{"compound": "the reaction CC(O)O* → CO2* + C* on Ru(0001)", "method": "optB88-vdW//rev-vdW-DF2", "remark": "not checked against measurements", "reaction energy (each species adsorbed separately) [eV]": -0.28}
{"compound": "α-cristobalite SiO₂(101) terminated by 4.9 non-geminal single silanol groups per nm²", "system": "reaction O-Sn(NMe2)3* + O → O-Sn(NMe2)2(NMeCH2)* + OH (hydrogen abstraction by a radical; following O-H* + Sn(NMe2)4 → O-Sn(NMe2)3* + HNMe2; the grafted Sn is bonded to one O of the surface), cell cross-section 1.63 nm² parallel to the surface", "method": "r²SCAN+rVV10", "remark": "not checked against measurements; other bonds change too", "reaction energy (from the separated reactants to the separated products) [eV]": -1.12}
{"compound": "elementary step cyclo[C(CH₂CH₃)CH₂CH₂CH₂CH₂]* → cyclo[C(CH₂CH₃)CH₂CH₂CH₂CH]* + H* on the Mo(110) surface", "method": "rev-vdW-DF2", "remark": "not checked against measurements", "reaction energy (each species adsorbed separately) [eV]": -0.83}
{"compound": "reaction Rh(C2H4)2(acac)* + O* → Rh(C2H4)2* + CH3C(O)2CHC(CH3)O* on Rh(111)", "system": "acac: acetylacetonate", "method": "rev-vdW-DF2", "remark": "this method puts whole depositions too far uphill", "reaction energy (each species adsorbed separately) [eV]": 0.90}
{"compound": "the reaction SiCl3N(C(CH3)(NCH3))(CH3)* → Me-amd* + SiCl3* on Si-terminated CoSi2(111)", "system": "Me-amd: N,N'-dimethylacetamidinate", "method": "RPBE//rev-vdW-DF2", "remark": "not checked against measurements; a lower, chelated state may have been missed", "reaction energy (each species adsorbed separately) [eV]": -1.57}
{"compound": "the reaction SiH2N(CH3)2* → SiHN(CH3)2* + H* on Si-terminated tetragonal MoSi2(112)", "method": "rev-vdW-DF2", "remark": "not checked against measurements; the surface itself rearranges", "reaction energy (each species adsorbed separately) [eV]": -0.10}
{"compound": "the reaction Al(acac)* → Al* + acac* on Al-terminated RuAl(100)", "system": "acac: acetylacetonate", "method": "RPBE//rev-vdW-DF2", "remark": "this method puts whole depositions too far uphill", "reaction energy (each species adsorbed separately) [eV]": 0.63}
{"compound": "the reaction CH3* + O* → CH2* + OH* on W(110)", "method": "RPBE//rev-vdW-DF2", "remark": "not checked against measurements", "reaction energy (each species adsorbed separately) [eV]": 0.90}
{"compound": "Ir(CH₂CHCH₂)* → Ir(CH₂CCH₂)* + H* on Ir(111)", "method": "rev-vdW-DF2", "remark": "this method puts whole depositions too far uphill", "reaction energy (each species adsorbed separately) [eV]": 0.36}
{"compound": "H-covered Si(001)-2×1, with its top three layers of Ge", "system": "reaction H* + H* → H2(g) (recombinative desorption) at the two atoms of one dimer (Ge-H and Ge-H), cell cross-section 2.36 nm² parallel to the surface", "method": "RPBE//r²SCAN+rVV10", "remark": "not checked against measurements; other bonds change too; the surface rearranged as it relaxed", "reaction energy (to the separated products) [eV]": 0.82, "reaction energy (to the adsorbed products, before desorption) [eV]": 0.85, "desorption energy of the gaseous product [eV]": -0.02}